At the one-shot HSE06 on r²SCAN+rVV10 orbitals and geometries level, a free-standing (101) film of 5 cation layers cut from tetragonal (P42/nmc) HfO2 (indexed on a 3.6 × 3.6 × 5.2 Å cell, with 3 H2O taken up on each face per 45 Å² cell) (remark: the same calculation in r2SCAN+rVV10 missed its lab check; the bare film is only metastable; it may have no barrier to the lower form; only metastable) shows an energy change from the bare film (per H2O taken up, negative if favorable) of -1.142 eV.
At the one-shot HSE06 on r²SCAN+rVV10 orbitals and geometries level, a freestanding Hf<sub>0.5</sub>Zr<sub>0.5</sub>O<sub>2</sub> membrane with (001) faces and 6 cation layers, derived from the tetragonal P42/nmc polymorph (indexed on a 3.6 × 3.6 × 5.2 Å cell, Hf and Zr in alternate planes, with 1 × (O replaced by NH) on each face per 26 Å² cell) (remark: not checked against measurements; the bare film is only metastable; it may have no barrier to the lower form; only metastable) shows an energy change from the bare film (per O replaced by NH, taking up NH3 and giving off H2O, negative if favorable) of 0.999 eV.
According to one-shot HSE06 on r²SCAN+rVV10 orbitals and geometries, a Pca2_1 ZrO<sub>2</sub> (100) slab in vacuum (6 cation layers) (polar axis c, with 1 H2O taken up on each face per 26 Å² cell) (remark: the same calculation in r2SCAN+rVV10 missed its lab check; the bare film is only metastable) has an energy change from the bare film (per H2O taken up, negative if favorable) of -1.615 eV.